Calculated properties

o-hafnia (Pca21, No. 29), Sc–H complex (Sc_{Hf}–H_{i}), charge -1, spin 1/2, about C1 symmetry, nucleus: Hf with 7 O at 2.05 to 2.22 Å, 4.68 Å from the atom with the most spin / r2SCAN on HSE06 geometries (remark: this charge is never the stable one; the electron may be partly the host's own) / net spin within the atom's Voronoi cell: 0.016 electrons
4H-silicon carbide, C–C complex (C_{Si}–C_{i}), 4H polytype, charge +1, spin 1/2, on the quasi-cubic site of Si, about Cs symmetry, nucleus: Si with 4 C at 1.87 to 1.89 Å, 2.75 Å from the atom with the most spin, mean of 2 alike / PBEsol on HSE06 geometries / net spin within the atom's Voronoi cell: 0.029 electrons